[PET-OMat-S (machine-learned potential)] AlB2-type B2Ta (space group P6/mmm, #191), under biaxial strain of +1.5% in the (0001) plane, other dimensions fixed: lowest optical phonon frequency at Γ (imaginary shown as negative) = 373.0 1/cm